DFT results

CoMn2Sn3 (space group #65) by TASK → net magnetization 1.34 μB per atom
FePt5 (space group Cmmm), spins ferromagnetic by LDA → net magnetization 0.74 μB per atom
Co2Ni8Pt (space group #12) by GGA-PBEsol → volume 10.9 Å³/atom
Al5Ir (space group #123) by LDA → density of electronic states g(E) within roughly 0.2 eV on either side of the Fermi level 0.332 states/eV per atom